Compound & System & Method & Remark & Result \\
\hline
P adatom on the mixed Al/Ni-terminated NiAl(110) surface & 1.4 P atoms/nm², most stable site & r2SCAN+rVV10 on rescaled rev-vdW-DF2 geometries & the same calculation in rev-vdW-DF2 missed its lab check on pure metals & adsorption energy (P taken from gaseous PH3 minus 3/2 H2, negative if exothermic) -1.00 eV \\
adatom of nitrogen on the (100)-oriented tungsten surface & 1.2 N atoms/nm², most stable site & r2SCAN+rVV10 on rescaled rev-vdW-DF2 geometries & the same calculation in rev-vdW-DF2 missed its lab check on pure metals & adsorption energy (N taken from gaseous NH3 minus 3/2 H2, negative if exothermic) -1.16 eV \\